{"compound": "Be2Ge2AsP3", "space_group": "C2", "method": "r2SCANh", "remark": "without LO-TO splitting", "top zone-centre optical mode [1/cm]": 598}
{"compound": "BaGe2O5", "space_group": "C2/c", "method": "r2SCAN, without spin-orbit coupling, over all directions", "electron effective mass m* [m_e]": 0.47}